Simulation summary

amorphous InGaZnO₄ quenched at 270 K/ps, O atom (bonded to 2 Ga and 2 Zn; 2.61 Å from the defect) at an O vacancy (charge 0; the missing O was bonded to 1 In, 2 Ga and 1 Zn; nearest metals In at 1.2 Å, Ga at 1.7 Å, Ga at 2.3 Å, Zn at 2.6 Å and In at 3.6 Å)
functional: r2SCAN
remark: not checked against measurements; a learned potential made the glass; with the core hole its sign may differ
O 1s binding energy shift in the initial-state approximation, relative to the O mean in the pristine film: -0.20 eV
initial-state O 1s core-level binding energy shift relative to the same atom in the defect-free structure: 0.14 eV